{"compound": "amorphous HfO₂ with 6.7 OH per 100 Å² of surface", "system": "inhibitor layer of 1-hexyne (bound by BuCCH + OH* → C6H9* + H2O), 1.19 nm² periodic slab model", "method": "r2SCAN+rVV10", "remark": "this method missed its lab check on layers' densities and losses; one patch of a glass that a learned potential made; the full layer is unfavourable at 200 °C and 100 Pa", "differential adsorption reaction energy per molecule, 4.2 → 5 molecules/nm² (negative = exothermic) [eV]": 0.89, "differential adsorption reaction energy per molecule, 5 → 5.9 molecules/nm² (negative = exothermic) [eV]": 1.15}
{"compound": "clean (111) surface of copper", "system": "inhibitor layer of phenol (bound by phenol → C6H5O* + ½ H2), 1.48 nm² periodic slab model", "method": "optB88-vdW//r2SCAN+rVV10", "remark": "r2SCAN+rVV10 missed its lab check on layers' densities and losses", "differential adsorption reaction energy per molecule, 0 → 0.7 molecules/nm² (negative = exothermic) [eV]": -0.31, "differential adsorption reaction energy per molecule, 0.7 → 1.3 molecules/nm² (negative = exothermic) [eV]": -0.46, "differential adsorption reaction energy per molecule, 1.3 → 2 molecules/nm² (negative = exothermic) [eV]": -0.45, "differential adsorption reaction energy per molecule, 2 → 2.7 molecules/nm² (negative = exothermic) [eV]": -0.54, "differential adsorption reaction energy per molecule, 2.7 → 3.4 molecules/nm² (negative = exothermic) [eV]": -1.14, "differential adsorption reaction energy per molecule, 3.4 → 4 molecules/nm² (negative = exothermic) [eV]": -0.37}
{"compound": "clean (110) surface of tungsten", "system": "inhibitor layer of hexamethyldisilazane (bound by SiMe3(NHSiMe3) → Si2C6H18N* + ½ H2), 1.48 nm² periodic slab model", "method": "rev-vdW-DF2//r2SCAN+rVV10", "remark": "r2SCAN+rVV10 missed its lab check on layers' densities and losses; a molecule has in effect broken", "differential adsorption reaction energy per molecule, 1.3 → 2 molecules/nm² (negative = exothermic) [eV]": -1.15}
{"compound": "amorphous SiO₂ with 4.1 OH per 100 Å² of surface", "system": "inhibitor layer of tris(dimethylamino)(methyl)silane (bound by SiMe(NMe2)3 + H* → SiC5H15N2* + C2H7N), 1.45 nm² periodic slab model", "method": "ωB97M-V//r2SCAN+rVV10", "remark": "r2SCAN+rVV10 missed its lab check on layers' densities and losses; one patch of a glass that a learned potential made; the slab has a lower form", "differential adsorption reaction energy per molecule, 0 → 0.7 molecules/nm² (negative = exothermic) [eV]": -1.46, "differential adsorption reaction energy per molecule, 0.7 → 1.4 molecules/nm² (negative = exothermic) [eV]": -1.29, "differential adsorption reaction energy per molecule, 1.4 → 2.1 molecules/nm² (negative = exothermic) [eV]": -0.82}
{"compound": "bare Mo(110)", "system": "inhibitor layer of phenol (bound by phenol → C6H5O* + ½ H2), 1.54 nm² cell", "method": "RPBE//r2SCAN+rVV10", "remark": "r2SCAN+rVV10 missed its lab check on layers' densities and losses; its electronic state is in doubt", "differential adsorption reaction energy per molecule, 2.6 → 3.3 molecules/nm² (negative = exothermic) [eV]": 0.87}
{"compound": "amorphous Al₂O₃ with 7.2 OH per 100 Å² of surface", "system": "inhibitor layer of acetylacetone (enol) (bound by Hacac + OH* → C5H7O2* + H2O), 1.11 nm² periodic slab model", "method": "optB88-vdW//r2SCAN+rVV10", "remark": "r2SCAN+rVV10 missed its lab check on layers' densities and losses; one patch of a glass that a learned potential made; the slab has a lower form", "differential adsorption reaction energy per molecule, 0 → 0.9 molecules/nm² (negative = exothermic) [eV]": -0.74, "differential adsorption reaction energy per molecule, 0.9 → 1.8 molecules/nm² (negative = exothermic) [eV]": -0.71, "differential adsorption reaction energy per molecule, 1.8 → 2.7 molecules/nm² (negative = exothermic) [eV]": -0.17, "differential adsorption reaction energy per molecule, 2.7 → 3.6 molecules/nm² (negative = exothermic) [eV]": -0.04, "differential adsorption reaction energy per molecule, 3.6 → 4.5 molecules/nm² (negative = exothermic) [eV]": 0.86}